First-principles data

PBE run on trigonal ordered Mg0.25Zn0.75O [No. 156] finished: electron effective mass = 0.20 m0
PBEsol run on monoclinic thorium titanate (ThTi2O6) [No. 15], under uniaxial strain of -0.5% in the [010] direction finished: electron effective mass = 2.68 m0